Formula, Space group, Functional, Result
orthorhombic Sn4OF6, No. 19, r²SCAN, "electrons per atom (filled shells, Sn 5s) 1.6; band centre from the valence band top (filled shells, Sn 5s) -3.60 eV; electrons per atom (filled shells, Sn 5p) 1.0; band centre from the valence band top (filled shells, Sn 5p) -3.07 eV; electrons per atom (filled shells, O 2p) 5.0; band centre from the valence band top (filled shells, O 2p) -3.38 eV"
monoclinic HfTaNiSi2, No. 12, r²SCAN, "electrons per atom (filled shells, Si 3p) 3.0; band centre from the Fermi level (filled shells, Si 3p) -4.21 eV"
C11H11IN2O2, P-1, r2SCAN+rVV10, "electrons per atom (filled shells, N 2p) 3.1; band centre from the valence band top (filled shells, N 2p) -5.52 eV; electrons per atom (filled shells, I 5p) 4.9; band centre from the valence band top (filled shells, I 5p) -1.85 eV"
triclinic C28H32N2O4S4, No. 2, r2SCAN+rVV10, "electrons per atom (filled shells, N 2p) 3.4; band centre from the valence band top (filled shells, N 2p) -4.32 eV; electrons per atom (filled shells, S 3p) 2.8; band centre from the valence band top (filled shells, S 3p) -3.39 eV"
orthorhombic ordered Cs0.75Na0.25Sn, No. 63, r²SCAN, "electrons per atom (filled shells, Cs 5p) 6.0; band centre from the valence band top (filled shells, Cs 5p) -9.91 eV; electrons per atom (filled shells, Sn 5s) 1.6; band centre from the valence band top (filled shells, Sn 5s) -6.12 eV; electrons per atom (filled shells, Sn 5p) 3.0; band centre from the valence band top (filled shells, Sn 5p) -1.32 eV"
Nb2Cr3Ga, R-3m, r²SCAN, "electrons per atom (filled shells, Ga 4p) 2.4; band centre from the Fermi level (filled shells, Ga 4p) -3.26 eV"
orthorhombic Zr2Mn5B4, No. 69, r²SCAN, "electrons per atom (filled shells, Zr 4d) 3.0; band centre from the Fermi level (filled shells, Zr 4d) -2.56 eV; electrons per atom (filled shells, Mn 3d) 5.7; band centre from the Fermi level (filled shells, Mn 3d) -2.59 eV; electrons per atom (filled shells, B 2p) 2.7; band centre from the Fermi level (filled shells, B 2p) -3.54 eV"
monoclinic Cm3Re2O10, No. 12, r²SCAN, "electrons per atom (filled shells, O 2p) 4.8; band centre from the valence band top (filled shells, O 2p) -4.26 eV"
monoclinic Nb2PdSn, No. 11, r²SCAN, "electrons per atom (filled shells, Sn 5p) 2.7; band centre from the Fermi level (filled shells, Sn 5p) -3.56 eV"
TaMo2Te2Se4, P3m1, r2SCAN+rVV10, "electrons per atom (filled shells, Te 5p) 4.1; band centre from the Fermi level (filled shells, Te 5p) -3.23 eV; electrons per atom (filled shells, Se 4p) 4.2; band centre from the Fermi level (filled shells, Se 4p) -3.88 eV"
rhombohedral Ca4PtO6, No. 167, r²SCAN, "electrons per atom (filled shells, Pt 5d) 7.6; band centre from the valence band top (filled shells, Pt 5d) -3.89 eV; electrons per atom (filled shells, O 2p) 5.2; band centre from the valence band top (filled shells, O 2p) -2.64 eV"
triclinic Co3(SeO3)3·H2O, No. 2, r2SCAN+U, "electrons per atom (filled shells, Co 3d) 7.2; band centre from the valence band top (filled shells, Co 3d) -2.49 eV; electrons per atom (filled shells, H 1s) 0.4; band centre from the valence band top (filled shells, H 1s) -7.77 eV; electrons per atom (filled shells, Se 4p) 2.1; band centre from the valence band top (filled shells, Se 4p) -5.35 eV"
monoclinic Ag2Mn2InS6, No. 12, r²SCAN, "electrons per atom (filled shells, In 5p) 1.6; electrons per atom (filled shells, S 3p) 4.8; band centre from the Fermi level (filled shells, S 3p) -3.36 eV"
orthorhombic Zr6ZnIn5, No. 65, r²SCAN, "electrons per atom (filled shells, Zr 4d) 3.2; band centre from the Fermi level (filled shells, Zr 4d) -1.53 eV; electrons per atom (filled shells, Zn 3d) 9.9; band centre from the Fermi level (filled shells, Zn 3d) -7.10 eV; electrons per atom (filled shells, In 5s) 1.1; band centre from the Fermi level (filled shells, In 5s) -6.14 eV"
monoclinic CsMoO2(NO3)3, No. 5, r²SCAN, "electrons per atom (filled shells, Cs 5p) 6.0; band centre from the valence band top (filled shells, Cs 5p) -5.16 eV; electrons per atom (filled shells, Mo 4d) 3.5; band centre from the valence band top (filled shells, Mo 4d) -3.77 eV; electrons per atom (filled shells, N 2p) 1.8; band centre from the valence band top (filled shells, N 2p) -7.53 eV"
hexagonal TiRuP, No. 189, r²SCAN, "electrons per atom (filled shells, Ti 3d) 2.9; band centre from the Fermi level (filled shells, Ti 3d) -2.49 eV; electrons per atom (filled shells, Ru 4d) 7.3; band centre from the Fermi level (filled shells, Ru 4d) -3.16 eV; electrons per atom (filled shells, P 3p) 3.6; band centre from the Fermi level (filled shells, P 3p) -5.24 eV"
rhombohedral Zr2Co3Ni, No. 166, r²SCAN, "electrons per atom (filled shells, Zr 4d) 3.2; band centre from the Fermi level (filled shells, Zr 4d) -2.61 eV; electrons per atom (filled shells, Co 3d) 7.7; band centre from the Fermi level (filled shells, Co 3d) -2.68 eV; electrons per atom (filled shells, Ni 3d) 8.8; band centre from the Fermi level (filled shells, Ni 3d) -2.29 eV"
monoclinic Mg8Ag2Au, No. 12, r²SCAN, "electrons per atom (filled shells, Ag 4d) 9.9; band centre from the Fermi level (filled shells, Ag 4d) -5.48 eV; electrons per atom (filled shells, Au 5d) 9.8; band centre from the Fermi level (filled shells, Au 5d) -5.23 eV"
triclinic CsHg2AuBr8, No. 2, r2SCAN+rVV10, "electrons per atom (filled shells, Cs 5p) 6.0; band centre from the valence band top (filled shells, Cs 5p) -6.89 eV; electrons per atom (filled shells, Hg 5d) 9.9; band centre from the valence band top (filled shells, Hg 5d) -5.78 eV; electrons per atom (filled shells, Au 5d) 9.2; band centre from the valence band top (filled shells, Au 5d) -3.74 eV"
tetragonal Fr2CuF6, No. 139, r²SCAN, "electrons per atom (filled shells, Cu 3d) 8.6; band centre from the valence band top (filled shells, Cu 3d) -4.31 eV; electrons per atom (filled shells, F 2p) 5.6; band centre from the valence band top (filled shells, F 2p) -2.02 eV"
cubic Hg3MnTe4, No. 215, r2SCAN+rVV10, "electrons per atom (filled shells, Te 5p) 4.9; band centre from the valence band top (filled shells, Te 5p) -2.37 eV"
orthorhombic Ca2CuGe3, No. 69, r²SCAN, "electrons per atom (filled shells, Cu 3d) 9.8; band centre from the Fermi level (filled shells, Cu 3d) -3.49 eV; electrons per atom (filled shells, Ge 4s) 1.5; band centre from the Fermi level (filled shells, Ge 4s) -9.03 eV; electrons per atom (filled shells, Ge 4p) 3.5; band centre from the Fermi level (filled shells, Ge 4p) -2.95 eV"
triclinic RaFe2(PO4)2, No. 2, r2SCAN+U, "electrons per atom (filled shells, Fe 3d) 6.2; band centre from the valence band top (filled shells, Fe 3d) -3.78 eV; electrons per atom (filled shells, P 3p) 1.1; band centre from the valence band top (filled shells, P 3p) -6.91 eV; electrons per atom (filled shells, O 2p) 5.1; band centre from the valence band top (filled shells, O 2p) -4.71 eV"
Tl3Zn2Cl2F5, I4/mmm, r2SCAN+rVV10, "electrons per atom (filled shells, Tl 6s) 1.9; band centre from the valence band top (filled shells, Tl 6s) -2.99 eV; electrons per atom (filled shells, Tl 6p) 0.5; band centre from the valence band top (filled shells, Tl 6p) -3.88 eV; electrons per atom (filled shells, Zn 3d) 10; band centre from the valence band top (filled shells, Zn 3d) -5.47 eV"
CeHS, P63/mmc, r²SCAN, "electrons per atom (filled shells, Ce 5d) 1.8; electrons per atom (filled shells, Ce 4f) 1.2; band centre from the valence band top (filled shells, Ce 4f) -0.49 eV; electrons per atom (filled shells, H 1s) 1.1; band centre from the valence band top (filled shells, H 1s) -3.74 eV; electrons per atom (filled shells, S 3p) 4.6"
tetragonal CaCoRuP2, No. 119, r²SCAN, "electrons per atom (filled shells, Co 3d) 8.0; band centre from the Fermi level (filled shells, Co 3d) -2.18 eV; electrons per atom (filled shells, Ru 4d) 7.5; band centre from the Fermi level (filled shells, Ru 4d) -3.60 eV; electrons per atom (filled shells, P 3p) 3.8; band centre from the Fermi level (filled shells, P 3p) -4.78 eV"
triclinic C20H24CuN18O8, No. 2, r2SCAN+rVV10, "electrons per atom (filled shells, Cu 3d) 9.2; band centre from the valence band top (filled shells, Cu 3d) -2.27 eV; electrons per atom (filled shells, C 2p) 2.7; band centre from the valence band top (filled shells, C 2p) -5.09 eV; electrons per atom (filled shells, O 2p) 4.6; band centre from the valence band top (filled shells, O 2p) -3.45 eV"
Co2Si, Pnma, r²SCAN, "electrons per atom (filled shells, Co 3d) 8.0; band centre from the Fermi level (filled shells, Co 3d) -2.10 eV; electrons per atom (filled shells, Si 3p) 3.0; band centre from the Fermi level (filled shells, Si 3p) -4.82 eV"
monoclinic La3AuSn3, No. 12, r²SCAN, "electrons per atom (filled shells, Sn 5s) 1.4; band centre from the Fermi level (filled shells, Sn 5s) -7.38 eV; electrons per atom (filled shells, Sn 5p) 2.8; band centre from the Fermi level (filled shells, Sn 5p) -2.17 eV"
trigonal AlSiAsSe, No. 156, r2SCAN+rVV10, "electrons per atom (filled shells, Al 3p) 1.7; electrons per atom (filled shells, Si 3p) 2.6; electrons per atom (filled shells, As 4s) 1.6; band centre from the valence band top (filled shells, As 4s) -10.65 eV; electrons per atom (filled shells, As 4p) 3.5; band centre from the valence band top (filled shells, As 4p) -3.14 eV"
monoclinic RaPa(PO4)2, No. 15, r²SCAN, "electrons per atom (filled shells, Pa 6d) 1.4; band centre from the valence band top (filled shells, Pa 6d) -7.02 eV; electrons per atom (filled shells, Pa 5f) 1.7; band centre from the valence band top (filled shells, Pa 5f) -2.02 eV; electrons per atom (filled shells, P 3p) 1.0; band centre from the valence band top (filled shells, P 3p) -8.17 eV"
tetragonal Ba2MgGa4Sn3, No. 115, r²SCAN, "electrons per atom (filled shells, Ba 5p) 6.0; band centre from the Fermi level (filled shells, Ba 5p) -14.32 eV; electrons per atom (filled shells, Ga 4s) 1.4; band centre from the Fermi level (filled shells, Ga 4s) -6.24 eV; electrons per atom (filled shells, Ga 4p) 2.5; band centre from the Fermi level (filled shells, Ga 4p) -3.04 eV"